{"compound": "reaction Cu(acac)2* → Cu(CH3C(O)CHC(CH2)O)(acac)* + H* on Al-terminated θ-CuAl2(001) precovered with 1.6 acac per nm²", "system": "1.83 nm² cell, acac: acetylacetonate", "method": "RPBE//rev-vdW-DF2", "remark": "the surface itself rearranges; the layer rearranges into a higher form than its reference, and a lower one may exist", "transition-state energy referenced to the vapour-phase reactant [eV]": 0.67, "transition-state energy relative to that on the clean surface, both referenced to the gas phase [eV]": 2.01}